| Compound | Space group | Case | Theory | HSE06 donor transition level of the dopant below the conduction-band minimum [eV] | HSE06-calculated depth ΔE of the deepest defect level from the closer of Ec and Ev [eV] |
|---|---|---|---|---|---|
| TaO(PO4) | Pnma | F on O's site | the study of a defect in HSE06 (with r2SCAN's lattice and size correction) | 0.25 | 0.25 |